Simulation summary

## In4GaSb3As2 in Cm
SCAN results
remark: doubtful: it includes the strain energy of another functional's geometry
formation energy referenced to the Imm2 phases of In4GaAs5 and In4GaSb5: 24.50 meV per atom